Compound & Symmetry & Case & Method & Remark & Result \\
\hline
atomic S adsorbate on the Pd(111) slab & - & 1.7 × 10¹⁴ S atoms/cm², lowest-energy position & rev-vdW-DF2 & - & largest displacement of a host atom 0.08 Å; strain energy of the host lattice 0.08 eV \\
Cl/V_C-graphene (one Cl atom, single vacancy, free-standing sheet) & - & - & RPBE-D3(0) on r2SCAN+rVV10 geometries & barely checked against measurements & energy relative to an adatom on the pristine sheet (at its deepest site) -2.18 eV \\
amorphous In-Ga oxide (In:Ga = 3:1) & - & O atom (bonded to 3 In and 1 Ga; to 2 In and 1 Ga without the defect; 2.95 Å from the defect) at an O vacancy holding one H (charge -1; as H on metal; the missing O was bonded to 3 In and 1 Ga; nearest metals Ga at 1.7 Å, In at 1.9 Å, In at 2.4 Å, In at 2.5 Å and In at 3.6 Å) & HSE06 on r2SCAN geometries & such values missed their lab check; a learned potential made the glass; it may ionize in a larger cell; metals trap two of the electrons, and in HSE06 such forms are almost never as stable as charge +1; the sign means little, as η is near 1 & quadrupole coupling C_Q of ¹⁷O -3.94 MHz \\
clean Si(001)-2×1 (4-dimer supercell) & - & neutral Te atom on Si's site, 1.18 nm² supercell & HSE06-D3(BJ)//r2SCAN+rVV10 & r2SCAN+rVV10 missed its lab check; its electronic state is in doubt & segregation energy from the ninth atomic layer to the second atomic layer (negative if favourable) -1.57 eV; segregation energy from the ninth atomic layer to the third atomic layer (between the dimer rows) (negative if favourable) -0.69 eV; segregation energy from the ninth atomic layer to the fourth atomic layer (between the dimer rows) (negative if favourable) -0.56 eV; segregation energy from the ninth atomic layer to the sixth atomic layer (negative if favourable) -0.29 eV \\
α-cristobalite SiO2(101) with 4.9 NH2 per nm² & - & etch step (*O)3SiF + HF(g) + HF(g) → (*O)2SiF2 + *OH + HF(g) (HF breaking the Si-O back bond, with a second HF as the proton's relay), 1.63 nm² cell & r2SCAN+rVV10 & the surface is metastable, as it has a lower form & change in the cell's outward dipole (after the step, with any gaseous product gone, from the surface before the step) -0.22 e Å \\
(0001) LaF$_{3}$ surface & - & ligand transfer F* + BBr3 → Br* + BFBr2, which hands Br to a top La atom (originally bonded to 9 F), 1.33 nm² supercell & r2SCAN+rVV10 & not checked against measurements & adsorption energy before reaction (negative if bound) -1.45 eV; reaction energy (from the separated reactants to the separated products) -0.92 eV; reaction energy (from the separated reactants to the adsorbed products, before desorption) -2.20 eV; desorption energy of the gaseous product 1.28 eV \\
reaction Ru(chd)(CO)3* → Ru(cyclo[CH2CHCHCHCHCH])(CO)3* + H* on Al-terminated RuAl(100) precovered with 22.3 Ru per nm² & - & 1.61 nm² cell, chd: 1,3-cyclohexadiene & harmonic transition-state theory on optB88-vdW//rev-vdW-DF2 & the same calculation in rev-vdW-DF2 missed its lab check on clean surfaces' barriers; the program warned about an electronic state; the layer rearranges into a higher form than its reference, and a lower one may exist; the search may have missed a lower arrangement of the layer; may be too fast, as any rise to the separated fragments isn't counted; further bonds break past the saddle & log10 of the reaction probability per collision from the gas (300 °C) 0.0 \\
amorphous In-Ga-Zn oxide (In:Ga:Zn = 3:2:1) & - & Zn atom (bonded to 4 O; 3.52 Å from the defect) at interstitial H (charge -1; as H on metal; nearest metals In at 1.8 Å, Zn at 2.1 Å, Ga at 2.7 Å, Zn at 3.1 Å and Ga at 3.5 Å) & r2SCAN meta-GGA & such values missed their lab check; a learned potential made the glass; usually not the lowest form at this charge & quadrupole coupling C_Q of ⁶⁷Zn 23.5 MHz; field-gradient asymmetry η 0.35 \\
a Si dangling bond (backed by three C) near the interface of nitrided SiO2 on the polar faces of 4H-SiC & - & 0.7 Å into the 4H-SiC from interface 1, the Si face, (0001), of 4H-SiC against nitrided SiO2, total charge 0, reaction: Si-F + H2O → Si-OH + HF & HISS & one path at one site in one model; an end point may not be fully relaxed; not checked against measurements & energy of the transition state relative to the neutral passivated site alone and H2O in the gas 1.77 eV; energy of the final state relative to the neutral passivated site alone and H2O in the gas 0.19 eV \\
rutile SnO2 & P42/mnm & Ga on Sn's site next to Sb on Sn's site, charge +1, spin 1/2, about Cs symmetry, nucleus: O with 1 Ga at 1.99 Å and 2 Sn at 2.07 Å, 2.8 Å from the atom with the most spin, mean of 2 alike & DD-PBE0 on HSE06 geometries & - & isotropic ¹⁷O hyperfine coupling a -3.30 MHz; axial ¹⁷O hyperfine coupling b (A∥ = a + 2b) -4.76 MHz; quadrupole coupling eQVzz/h of ¹⁷O 6.61 MHz; net spin on the atom (in its Voronoi cell) 0.025 electrons \\
zinc-blende GaP & - & Pd$_{\mathrm{Ga}}$ defect, charge-state-specific ground-state geometry & DD-r2SCAN & the spin is unsure; not checked against measurements & transition level above valence band (0/-1) 0.88 eV; pressure coefficient of the transition level's height above the valence band (0/-1) -3 meV/GPa; pressure coefficient of the transition level's depth below the conduction band (0/-1) -14 meV/GPa \\
BN & F-43m & Ni on B's site, charge +1, spin 1, about Cs symmetry, nucleus: N with 4 B at 1.55 to 1.57 Å, 3.97 Å from the atom with the most spin, mean of 2 alike & r2SCAN on HSE06 geometries & - & quadrupole coupling eQVzz/h of ¹⁴N -0.19 MHz; net spin on the atom (in its Voronoi cell) 0.022 electrons \\